Simulation summary

La2Pt4AuSn3 (space group #115), neutral Pt_{La} defect, periodic cell with 30 atoms | HSE06 | average DOS within approximately ±0.4 eV of the Fermi level 0.461 states/eV per atom
YVGe (space group P4/nmm) | PBEsol | spin polarisation of the electronic states near the Fermi level 5.06 % | maximum site-projected spin moment 0.166 μB